{"compound": "LaMgAg", "space_group": "P-62m", "system": "r2SCAN structure", "method": "PBEsol + Boltzmann transport with a constant relaxation time", "remark": "the same calculation in r2SCAN missed its lab check on Hall coefficients for a constant mean free path", "ordinary Hall effect (OHE) coefficient in a weak a-axis magnetic field at 295 K (negative for electrons) [×10⁻¹⁰ m³/C]": 0.222, "low-field ordinary Hall coefficient RH at 295 K for B ∥ c [×10⁻¹⁰ m³/C]": 8.94, "directional mean of the ordinary Hall coefficient for ωcτ ≪ 1 at 295 K (RH < 0 for electrons) [×10⁻¹⁰ m³/C]": 3.13}
{"compound": "CHCHC(C(C)(CH))CHCHC adsorbed on Ru(10-11)", "method": "RPBE//rev-vdW-DF2", "remark": "the same calculation in rev-vdW-DF2 missed its lab check", "formation energy relative to CH4(g) and H2(g) [eV]": 11.14}
{"compound": "otherwise H-terminated Si(001)-(2×1)", "system": "reaction SiH3Cl(g) → SiH3* + Cl* (dissociative adsorption) at the two atoms of one dimer (bare Si and bare Si), 2.36 nm² supercell", "method": "HSE06-D3(BJ)//r²SCAN+rVV10", "remark": "not checked against measurements", "adsorption energy before reaction (negative if bound) [eV]": -0.61, "energy of the product relative to the separated reactants [eV]": -2.61}
{"compound": "InGaZnO4 (amorphous, low density, 5.53 g/cm³)", "system": "O atom (bonded to 2 In and 1 Zn; 2.87 Å from the defect) at an O vacancy holding one H (charge +1; as H on metal; the missing O was bonded to 2 In and 1 Zn; nearest metals In at 2.1 Å, In at 2.1 Å, Zn at 2.7 Å, Zn at 3.6 Å and Zn at 3.6 Å)", "method": "r2SCAN", "remark": "not checked against measurements; a learned potential made the glass; without the cell's charged background, about 0.2 eV higher per unit of positive charge; with the core hole its sign may differ", "O 1s binding energy shift without final-state effects, relative to the O average in the defect-free film [eV]": -0.23, "initial-state chemical shift of the O 1s XPS binding energy from the same atom's defect-free value [eV]": 0.18}
{"compound": "bare RuAl(110)", "system": "B atom (bonded to 4 H and B) of intact adsorbed B2H6, coverage 1.00 per nm²", "method": "r²SCAN ΔSCF on r²SCAN+rVV10 geometries", "remark": "its lab check passed, but had no case like this; at best metastable, as a reacted form is lower; a charge-transfer final state, so the main line may lie higher", "B 1s binding energy (referenced to the Fermi level, calibrated to one measured line) [eV]": 189.53}
{"compound": "gaseous Si(SiH3)F3", "method": "PBE0-D3(BJ)", "Si-Si distance (centre to ligand) [Å]": 2.328, "Si-F bond distance, center to ligand [Å]": 1.582, "IAO charge on the central Si [e]": 1.68, "Bader charge of the central Si atom [e]": 2.04}
{"compound": "an isolated pair of neutral Rb and Mo atoms", "system": "lowest electronic state found, spin-unrestricted", "method": "scalar-relativistic r²SCAN", "net number of unpaired spins at a separation of 2.4 Å": 5, "net number of unpaired spins at a separation of 2.6 Å": 5}
{"compound": "gas-phase reaction GeH2(OH2) → GeH2 + H2O", "method": "CCSD(T)//PBE0-D3(BJ)", "remark": "not checked against measurements", "bond dissociation enthalpy at 298 K [kJ/mol]": 45.8}
{"compound": "CH3CH2C* → CH3CHC* + H* on the Ni/Si-terminated NiSi(010) surface (lattice parameters b < a < c)", "method": "harmonic transition-state theory on RPBE//rev-vdW-DF2", "log10 of the rate constant of the forward reaction in s⁻¹ at 200 °C": 6.0, "log10 of the rate constant of the forward reaction in s⁻¹ at 300 °C": 7.1, "log10 of the rate constant of the forward reaction in s⁻¹ at 400 °C": 7.9, "log10 of the site-normalized backward rate constant in s⁻¹ at unit coverages, 300 °C": 6.2}
{"compound": "reaction CHFClBr(g) → CFClBr(g) + H(g)", "method": "CCSD(T)//ωB97X-D3(BJ)", "remark": "not checked against measurements", "bond cleavage energy at 0 K [eV]": 4.13}
{"compound": "tetragonal (P42/nmc) HfO2 with La on 6.25% of the cation sites and F on 3.12% of the anion sites", "system": "stress-free, one quasi-random Hf30La2O62F2 cell", "method": "r2SCAN", "remark": "the same calculation in r2SCAN+rVV10 missed its lab check; the tetragonal cell has distorted in this method", "total energy relative to the ferroelectric orthorhombic phase (Pca21) [meV per formula unit]": 51.6}
{"compound": "InN", "system": "molybdenum-for-indium substitution", "method": "HSE06", "remark": "a further charge may be stable; this method missed its lab check", "highest stable charge state [e]": 3, "lower limit of the stable charge states [e]": 0.00}